First-principles data

[r2SCAN+rVV10] a-SiO2 with an OH site density of 4.1 sites/nm², reaction [C2H3O2]* + Ru(acac)3 → acac* + [C2H3O2]Ru(acac)2 (Ru(acac)3 = tris(acetylacetonato)ruthenium) at a full inhibitor layer of acetic acid (bound by AcOH + OH* → C2H3O2* + H2O; 3.4 per nm²), less one molecule per cell,, 1.45 nm² cell (remark: one patch of a glass that a learned potential made; the slab has a lower form): partial charge of the reacting Si atom at the transition state from Bader analysis = 3.33 e, partial charge of the reacting Ru atom at the transition state from Bader analysis = 1.70 e
[r2SCAN+rVV10] β-Si3N4(0001) with a NH2 coverage of 6.0 nm⁻² and a NH coverage of 6.0 nm⁻², etch step (*N)2(*NH)Si(NH2) + HBr(g) → (*N)2(*NH)SiBr + NH3(g) (HBr replacing NH2), 1.50 nm² cell (remark: the saddle covers only a later part of the step): TS Bader partial charge on the reacting Si atom = 2.97 e, TS Bader partial charge on the reacting N atom = -1.13 e, TS Bader partial charge on the reacting Br atom = -0.69 e, TS Bader partial charge on the reacting H atom = 0.39 e